First-principles data

an unsupported 6-cation-layer (100) slab cleaved from ferroelectric o-ZrO2 (Pca21) (polarization along c, 1×2 supercell, unpassivated, 1 Sn on Zr sites per 51 Å², in the central layers) was studied in one-shot HSE06 on r2SCAN+rVV10 orbitals and geometries (remark: not checked against measurements; the doped film is only metastable), where its solution energy (taking up rutile SnO2 and giving off monoclinic ZrO2) equals 0.276 eV per Sn.